Simulation summary

We ran r2SCAN meta-GGA on monoclinic B2 Co1 Ni1 in C2/m and found that its average nearest-neighbor distance around Ni (CN = 7) is 2.132 Å.